Simulation summary

Task: estimate the r2SCAN result for tetragonal Cu2LiNaF8 (I422, No. 97).
Answer: formation energy -2.11 eV/atom

Q: What does r2SCAN+rVV10 give for tetragonal La5GeBi4 (I4/m, No. 87)?
A: The formation energy is -1.17 eV/atom.

Task: estimate the r2SCAN+rVV10 result for C4H16Cl6N2Ti (Pnnm).
Answer: formation energy -0.66 eV/atom

Task: estimate the r2SCAN result for orthorhombic InIr2Ca2 (Immm, No. 71).
Answer: formation energy -0.55 eV/atom

In experiments on NbI5 (phase not stated), the formation enthalpy is -268.6 kJ/mol (298 K).
Task: estimate the r2SCAN+rVV10 result for monoclinic niobium pentaiodide (NbI5) (P21/c, No. 14).
Answer: formation energy -0.51 eV/atom

Q: What does r2SCAN give for tetragonal Cu3MgY2Ge4 (P-4m2, No. 115)?
A: The formation energy is -0.51 eV/atom.

Task: estimate the r2SCAN result for tetragonal AlGaAu2Ca (P4/nmm, No. 129).
Answer: formation energy -0.64 eV/atom

Q: What does r2SCAN+U give for monoclinic Fe2YSr3O8 (Cm, No. 8)?
A: The formation energy is -2.70 eV/atom.

Q: What does r2SCAN+rVV10 give for Cu4ZrTe4 (I-42m)?
A: The formation energy is -0.36 eV/atom.

Task: estimate the r2SCAN+rVV10 result for Na4HgBi2 (R-3m).
Answer: formation energy -0.36 eV/atom

Task: estimate the r2SCAN+rVV10 result for C10H8Cl2MnN2 (Pban).
Answer: formation energy -0.23 eV/atom

Q: What does r2SCAN give for trigonal NpPaLiO6 (P-31c, No. 163)?
A: The formation energy is -3.20 eV/atom.

Task: estimate the r2SCAN+rVV10 result for Tl2HgSnCl4 (C2/m).
Answer: formation energy -1.02 eV/atom

Task: estimate the r2SCAN result for tetragonal AlPd3Y2Si4 (P-4m2, No. 115).
Answer: formation energy -0.86 eV/atom

Q: What does r2SCAN give for tetragonal Ir2Nb2Ca (I4/mmm, No. 139)?
A: The formation energy is -0.55 eV/atom.

Q: What does r2SCAN+rVV10 give for SrBiInCl6 (P-31c)?
A: The formation energy is -1.70 eV/atom.